{"compound": "Sr3Zn4Ga4", "space_group": "Immm", "method": "DFT-r2SCAN", "magnetization M [μB per atom]": 0.00}
{"compound": "Rb2NaMoCl6", "space_group": "Fm-3m", "method": "r2SCAN+U+rVV10", "magnetization M [μB per atom]": 0.00}
{"compound": "Bi2TeS5", "space_group": "Cmcm", "method": "r2SCAN+rVV10", "magnetization M [μB per atom]": 0.00}
{"compound": "Li5MgPb3", "space_group": "P63/mcm", "method": "DFT-r2SCAN", "magnetization M [μB per atom]": 0.00}
{"compound": "Zr7Ta8MoC16", "space_group": "P-1", "method": "DFT-r2SCAN", "magnetization M [μB per atom]": 0.00}
{"compound": "L12 Ni3Ga", "method": "DFT-r2SCAN", "magnetization M [μB per atom]": 0.24, "lab value": "Ni3Ga (Pm-3m): saturation moment per atom 0.122 μB (doped with 1 at.% Fe; printed per Fe atom, magnetization)"}
{"compound": "ThAl4Si2", "space_group": "Cmmm", "method": "r2SCAN+rVV10", "magnetization M [μB per atom]": 0.00}
{"compound": "SrCu3Si2", "space_group": "P6/mmm", "method": "DFT-r2SCAN", "magnetization M [μB per atom]": 0.00}